Computed values

According to r2SCAN+SOC, mobile electrons in trigonal Sn3As2S6 [P-3] (remark: The undoped crystal's own electrons and holes change the coefficient by 10 μV/K or more up to 10¹⁹ per cm³ at 600 K and up to 10¹⁹ at 900 K, and the second set's often at heavier doping and lower temperature too. Those values, of which some even have their sign reversed, hang on the gap, and on giving electrons and holes the same relaxation time. r2SCAN usually makes a gap too narrow. HSE06 gives these bands a gap of 0.76 eV) has a highest power factor over relaxation time (300 K) of 36 ×10¹⁰ W/(m K² s), a highest power factor over relaxation time (600 K) of 72 ×10¹⁰ W/(m K² s) and a highest power factor over relaxation time (900 K) of 97 ×10¹⁰ W/(m K² s).